DFT results

HSE06 predicts that La on Zr's site next to Ti on Zr's site in monoclinic ZrO2 (P21/c) (charge -2, spin 1/2, about C1 symmetry, nucleus: Zr with 7 O at 2.05 to 2.32 Å, 3.55 Å from the atom with the most spin) (remark: hardly checked against measurements for such a metal; the isotropic part is numerically unsure by about 3 MHz; the isotropic part lacks core polarization) has an a_iso(⁹¹Zr) of -4.11 MHz. r²SCAN+rVV10 on r²SCAN geometries gives cleavage through a sheet of Al on Ti sites in the (100) plane of TiN (Fm-3m) (2.79 Al per nm² or 1 per 4 primitive cells of the plane, neutral cell, cut between atomic planes 2.12 Å apart, with Ti and N outermost on both sides) (remark: not checked against measurements) a change in relaxed work of separation per Al atom (bulk-to-surface segregation energy, negative if embrittling) of 0.15 eV, a relative change in relaxed W_sep vs. the pure crystal of 1.8 % and a relaxed W_sep (total for the two surfaces) of 3.64 J/m^2. r2SCAN predicts that an O atom (bonded to 2 Ga and 2 Zn; 3.75 Å from the defect) at interstitial H (charge +1; as a hydroxyl; nearest metals Zn at 2.3 Å, Ga at 2.6 Å, In at 2.6 Å, In at 2.7 Å and Ga at 2.9 Å) in non-crystalline In–Ga–Zn oxide with [In]:[Ga]:[Zn] = 2:3:1 (remark: such values missed their lab check; a learned potential made the glass) has a C_Q(¹⁷O) of -2.79 MHz and a quadrupole asymmetry parameter η of 0.50. r2SCAN gives a Zn atom (with a share of the trapped electrons; neighbours O at 1.91, 2.03, 2.18 and 2.34 Å; nearest metal Zn at 2.44 Å; 2.59 Å from the defect) at interstitial H (charge -1; as a hydroxyl; nearest metals Zn at 2.6 Å, In at 2.6 Å, In at 2.9 Å, In at 2.9 Å and In at 3.0 Å) in non-crystalline In–Ga–Zn oxide with [In]:[Ga]:[Zn] = 2:1:2 (remark: a learned potential made the glass; it may ionize in a larger cell; metals trap two of the electrons, and in HSE06 such forms are almost never as stable as charge +1) a number of s electrons gained within the atom's sphere on introducing the defect of 0.06. LC-ωPBE-D3(BJ)/SMD//B3LYP-D4 gives Zr(OH)₃–OZr(OH)₃ + H₃O⁺(aq) (Zr–O acid hydrolysis, ZrO₂ cluster model) (6 extra explicit H2O, [etchant] = 1 M, hydrolysis pathway) (remark: this method missed its lab check; includes the metal's uptake of water; the metal may hold too few waters; forms with a further bridge, which can be much lower, were left out) a ΔG(separated reactants → reactant complex) at 25 °C of -133.7 kJ mol⁻¹, a Gibbs energy of the transition state relative to the separated reactants (Zr-O forms and Zr-O breaks, 25 °C) of -68.1 kJ/mol and a relative Gibbs energy of the post-reaction complex (25 °C, separated reactants as zero) of -100.8 kJ mol⁻¹. HSE06 predicts that the Ca_Hf-Cuᵢ associate in monoclinic hafnium(IV) oxide (P2₁/c) (charge +2, spin 1/2, about C1 symmetry, nucleus: Hf with 7 O at 2.07 to 2.18 Å, 2.07 Å from the atom with the most spin) has a net spin within the atom's Voronoi cell of -0.019 electrons, a N_s↑ − N_s↓ in the atom's PAW sphere of -0.001 electrons, a l = 1 component of the spin population in the atom's PAW sphere of -0.001 electrons and a N_d↑ − N_d↓ in the atom's PAW sphere of -0.019 electrons. r2SCAN gives non-polar orthorhombic (Pbcn) HfO2 with Y on 6.25% of the cation sites and Ta on 6.25% of the cation sites (clamped to the polar phase's (001) plane at 0% biaxial strain, in its own lowest orientation, one quasi-random Hf28Y2Ta2O64 cell) (remark: not checked against measurements) a shortest cell edge in the pseudocubic setting of 5.042 Å, a second-longest pseudocubic lattice parameter of 5.255 Å and a longest cell edge in the pseudocubic setting of 5.647 Å. HSE06 predicts that the S_N-Hᵢ associate in hexagonal gallium mononitride (ground-state configuration in each charge state) (remark: the pair may not be bound; not checked against measurements) has a lowest of the three principal elastic dipole components, charge +2, Fermi level pinned to the VBM (positive = lattice dilation) of 18.5 eV, a second-largest principal value of the elastic dipole tensor P_ij at q = +2 with the Fermi level at the valence band edge (positive sign for expansion) of 21.7 eV and a maximum principal elastic dipole, charge +2, E_F − E_VBM = 0 (positive for expansion) of 24.8 eV. HSE06 ΔSCF on r²SCAN+rVV10 geometries gives an N atom (in C7H11HfN; bonded to 2 C and Hf; accepting an H bond from O) of the adsorbed product of the step O-Hf(C5H5)(NMe2)2* + H → O-Hf(C5H5)(NMe2)* + HNMe2 (earlier: HfCp(NMe2)3 binds at O-H and loses NMe2 as HNMe2) on α-cristobalite SiO₂(101) slab with single (Q3) silanols at a coverage of 4.9 nm⁻² (adsorbed at a surface density of 0.61 × 10¹⁴ per cm²) (remark: not checked against measurements; the product may have lower forms) a core-level N 1s binding-energy shift relative to N bonded to 2 C and Hf in gaseous HfCp(NMe2)3, a mean over 3 such atoms of 0.11 eV. r²SCAN ΔSCF on r²SCAN+rVV10 geometries gives a Cl atom (bonded to B; one of 2 alike) of intact adsorbed BCl3 on Si₃N₄(0001) (β phase, OH: 6.0 nm⁻², NH: 6.0 nm⁻²) (adsorbed at a surface density of 0.67 × 10¹⁴ per cm²) (remark: not checked against measurements; the surface is metastable, as it has a lower form; a bond of the surface opens) a Cl 2p3/2 binding energy minus that of Cl bonded to B in gaseous BCl₃ of -2.73 eV, a Cl 2p3/2 BE shift, initial-state part (reference: Cl bonded to B in gas-phase BCl₃) of -1.63 eV and a final-state effect on the Cl 2p3/2 core-electron binding energy shift from Cl bonded to B in gaseous BCl₃ of -1.10 eV. r2SCAN predicts that a freestanding 2.91-nm-thick (110)-oriented thin film of OsSi (osmium monosilicide) (Pm-3m) (14-layer slab at 300 K, current in the [001] direction, from site projections within atomic spheres) has a relative surface-state contribution to the ballistic conductance (states with over 75% weight within 5 Å of the surface) of 29 %. r²SCAN + T-matrix and Boltzmann transport gives K on Si's site in 4H-SiC (P63mc) (4H polytype, quasi-cubic (k) Si site, charge +1, 2 unpaired electrons, no free-carrier scattering, 1e20 defects/cm³) (remark: this method missed its lab check on dopants that give free carriers; the defect's scattering is probably a little low; leaves out scattering by the defect's spin or reorientation) a κ_L (⊥ c, 300 K) of 169 W/(m K) and a c-axis lattice thermal conductivity κ_L at 300 K of 149 W/(m K). r²SCAN on r²SCAN+rVV10 geometries predicts that one H2O molecule in amorphous SnO2 (at one cell's lowest site, centred 2.27 Å from the nearest atom of the undisturbed glass, closest contact H to O 1.40 Å) (remark: not checked against measurements; a learned potential made the glass; for the intact gas, which may also react with the glass) has an energy of solution from the gas phase (negative if energetically favourable) of -0.42 eV. RPBE//rev-vdW-DF2 predicts that the reaction Zr(CH3O)(MeCp)2(CH3)* → Zr(cyclo[C(CH3)CHCCHCH])(CH3O)(MeCp)(CH3)* + H* on Al-terminated D023-ZrAl3(110) (remark: the reactant is unbound in this method, so this means little) has an activation energy (E_a) relative to the adsorbed reactant state of 1.08 eV. PBEsol on HSE06 geometries predicts that the Cl_O-Mg_Al associate in alpha-aluminum(III) oxide (charge +1, spin 1/2, about C1 symmetry, nucleus: Al with 6 O at 1.86 to 1.96 Å, 1.96 Å from the atom with the most spin) (remark: this charge is never the stable one; the isotropic part lacks core polarization) has a ²⁷Al isotropic hyperfine coupling constant of -11.2 MHz and a b(²⁷Al) = (A_∥ − A_iso)/2 of 0.62 MHz. rev-vdW-DF2 predicts that CH₂ on the Ni-terminated (100) surface of δ-Ni₂Si (axes b < a < c) bearing 7.6 CH₃ species per nm² (slab cell with a surface area of 1.05 nm²) (remark: the search may have missed a lower arrangement of the layer) has a Bader net charge Q_ads of -0.70 e, a work function shift upon adsorption of -0.03 eV and a highest harmonic wavenumber of the adsorbate of 3026 cm-1. r²SCAN+rVV10 gives an Al atom (bonded to C, and to 3 Mo of the surface) of intact adsorbed AlHMe2 on bare Mo(110) surface (adsorbed at a surface density of 0.89 × 10¹⁴ per cm²) (remark: partly dissociated, with a bond stretched by over 18%; at best metastable, as a reacted form is lower) an Al-C bond distance of 1.95 Å, a shortest adsorbate–surface Al–Mo distance of 2.66 Å, a longest Al–Mo bond length to the surface of 2.77 Å and a height above the topmost non-hydrogen atom of the adsorbate-free surface of 2.1 Å. r2SCAN predicts that iron diffusing by the vacancy mechanism in Ta₂N (tantalum heminitride) (P-31m) (replacing tantalum, with a tantalum-site vacancy as its partner) has a Q_Bader(Fe), lowest-energy state of 0.44 e, a local magnetic moment on Fe in the most stable configuration of 2.79 μB, a ΔV_rel (ground state) of -7.4 Å³ and a shortest Fe-N distance in the lowest-energy state of 2.07 Å. PW6B95-D3(BJ)//ωB97X-D3(BJ) gives the product-side complex on the gas-phase ligand-exchange pathway from SiBr₄ + AlI₃ to SiBr₃I + AlBrI₂ (S = 0) (remark: not checked against measurements) an enthalpy change from the free reactants at 298 K of -38.3 kJ mol⁻¹. HSE06 gives the B_Mg-Ti_Mg associate in MgO (magnesium monoxide) (Fm-3m) (charge 0, spin 3/2, about C1 symmetry, nucleus: O with 1 B at 1.51 Å, 4 Mg at 2.03 to 2.43 Å and 1 Ti at 2.26 Å, 2.26 Å from the atom with the most spin) (remark: a state with opposed spins is lower; the ground state is unsure) an isotropic ¹⁷O HFCC of -21.7 MHz, an axial component of the ¹⁷O hyperfine tensor, (A∥ − A_iso)/2 of -2.23 MHz, an oxygen-17 quadrupole coupling constant (QCC) of -4.18 MHz, a η of 0.08, a net spin within the atom's Voronoi cell of 0.094 electrons and a N_s↑ − N_s↓ in the atom's PAW sphere of 0.006 electrons. r²SCAN with half a core hole gives an O atom (of a hydroxyl; neighbours Zn at 1.94 Å (which has 4 O), Zn at 2.08 Å (4 O), Zn at 2.20 Å (4 O); H at 0.968 Å; 0.97 Å from the defect) at interstitial H (charge +1; as a hydroxyl; nearest metals Zn at 2.3 Å, Zn at 2.4 Å, Zn at 2.4 Å, Zn at 2.6 Å and Ga at 3.6 Å) in gallium zinc oxide (amorphous, 1 Ga per 1 Zn) (remark: such values missed their lab check; a learned potential made the glass) a defect-induced shift of the same atom's O K-edge onset of 2.31 eV and a shift of the intensity-weighted mean energy of the O K-edge absorption vs. the same atom with the defect absent of 1.37 eV. r²SCAN+rVV10 predicts that Hf₀.₅Zr₀.₅O₂:Ba (Pca2₁, 3.12% cation-site substitution, 1.56% of O sites vacant for charge balance) (+3% biaxial strain relative to the polar phase's (001) plane, lowest-energy orientation for this phase, one Zr₁₆Hf₁₅BaO₆₃ SQS cell) has an average volume per cation of 35.00 Å³ and a mean of the two in-plane normal stresses (positive in tension) of 7.7 GPa. HISS gives near-interface H interstitial in the h-BN/ML MoS₂ heterostructure (3.6 Å into the h-BN from interface 2, bonded to 1 N at charge +1, bonded to 2 B at charge -1, Fermi level at the VBM of monolayer MoS2, against H2 molecules) (remark: one site in one model; includes a wider rearrangement of the stack; not converged with the cell's size; not checked against measurements) an E^f (q = -1) of 4.99 eV. r²SCAN+rVV10 on r²SCAN geometries predicts that an interstitial Cs atom in porous organosilicate glass (SiCOH) with two methyls per three Si atoms (charge q = +1, average of all cells) (remark: not checked against measurements; the glass is a bond-switching model; a saddle is unconfirmed) has a migration barrier over 10 Å from the lowest-energy site of 0.62 eV.